First-principles data

| Formula | Symmetry | Case | Theory | Computed bandgap energy [eV] |
|---|---|---|---|---|
| Na₂BePbP₂ | No. 156 | -2% biaxial strain in the (0001) plane | B1WC | 0.81 |
| Si20H46N2O2Zn2 | P-1 | - | HSE06+D3 | 4.25 |
| Be₂F₃I | No. 8 | - | HSE06+D3 | 6.08 |
| LuSe₅ | No. 63 | +1.5% biaxial strain in the (010) plane | rev-vdW-DF2 | 0.00 |
| Al₄CN₂Se | No. 121 | - | hybrid DFT (HSE06) | 1.33 |
| CaCoSb₂ | No. 129 | at 2 GPa | hybrid DFT (HSE06) | 0.00 |
| BiN₂F₅ | No. 71 | - | HSE06+D3 | 4.47 |
| BaCu₂Si | No. 59 | - | TM | 0.00 |